Calculated properties

| formula | symmetry | method | result |
|---|---|---|---|
| monoclinic Fr₃BAs₂ | C2/c, monoclinic | r²SCAN+rVV10 | mean Bader charge (Fr) 0.73 e; mean Bader charge (B) -0.27 e; mean Bader charge (As) -0.97 e |
| monoclinic CsIr(SO₄)₂ | C2/m, monoclinic | r²SCAN shifted to the HSE06 gap | onset of direct absorption at 1 per μm 4.17 eV; computed onset above band gap 0.51 eV; onset of direct absorption at 10 per μm 6.13 eV; direct absorption at 589 nm 0.00 per μm; efficiency of an ideal solar cell 0.5 μm thick by direct absorption 0.0 % |
| KFePdO4 | P2/m | r²SCAN+U | Neel temperature 19 K; mean field temperature 40 K; Curie Weiss temperature 11 K; magnon bandwidth 8.7 meV; fastest magnon speed 1.2 km/s; slowest magnon speed 0.29 km/s |
| ZnNiGeO4 | Cmcm | DFT-HSE06 | sizes of the largest moments within atomic spheres (Ni) 1.73 μB |
| monoclinic Ag₃GeCl₂F₆ | C2/m, monoclinic | DFT-r2SCAN | states at the Fermi level per eV per atom of its element (Ag 4d) 0.63; states at the Fermi level per eV per atom of its element (Ge 4s) 0.001; states at the Fermi level per eV per atom of its element (Ge 4p) 0.004; states at the Fermi level per eV per atom of its element (Cl 3p) 0.62; states at the Fermi level per eV per atom of its element (F 2p) 0.049 |
| tetragonal Ca₂PdZn | P4/mmm, tetragonal | DFT-r2SCAN | absorption of a small sphere in water (400 to 700 nm) 39 μm²/μm³; absorption of a small sphere in water (700 to 1350 nm) 6.2 μm²/μm³ |
| InCrMo2O8 | P-3m1 | DFT-HSE06 | computed least direct gap 3.52 eV |
| orthorhombic Y₂InSe | Cmcm, orthorhombic | r²SCAN+rVV10 | formation energy -1.4 eV per atom |